Calculated properties

formula & system & theory & remark & result \\
\hline
bare Mo(110) & O atom (bonded to C and Si) of intact adsorbed Si(OEt)4, coverage 0.89 per nm² & r²SCAN on r²SCAN+rVV10 geometries & partly dissociated, with a bond stretched by over 18% & atoms-in-molecules (AIM) charge on O in the ground state -1.38 e \\
CH$_{3}$N(C)CH$_{2}$* on Ir(111) & - & RPBE//rev-vdW-DF2 & the same calculation in rev-vdW-DF2 missed its lab check & formation energy relative to CH$_{4}$(g), NH$_{3}$(g) and H$_{2}$(g) 4.20 eV \\
Si0.5Ge0.5(100)-(2×1), with one H on each dimer atom & band of the symmetric Mo-O stretch of O bonded to Mo (one mode per cell) at the reacting site after the step Si-H* + MoO2Cl2 → Si-MoO2Cl* + HCl, 1.2 nm² cell & DFT (PBEsol) & not checked against measurements; one random arrangement of the alloy; the product may have lower forms; rough, from few k-points & I$_{IR}$ per cell (in-plane, x + y) 110 km/mol \\
hydrogen-terminated silicon (111) with one Si-H bond per top-layer atom & etch step (*Si)3Si(OH) + H2O(g) → (*Si)2Si(OH)2 + *SiH (H2O breaking the Si-Si back bond), 1.15 nm² cell & r²SCAN+rVV10 & - & Si-O distance at the transition state (a bond that the reaction forms) 1.79 Å; Si-H distance at the transition state (a bond that the reaction forms) 1.83 Å; oxygen–hydrogen separation in the transition state for the bond that breaks 1.12 angstrom; TS bond distance of the Si–Si bond cleaved in the reaction 3.21 angstrom; transition-state imaginary frequency ν‡ (lower limit) 580 cm-1 \\